Calculated properties

We ran HSE12s on Mo4WRu intermetallic (space group #123) (using the Ta4WRu cell parameters) and found that its calculated E_gap is 0.00 eV. When TiAsPS6 (space group #146) is calculated with r²SCAN+D3(BJ)-ATM, the ΔE_f is -0.63 eV per atom.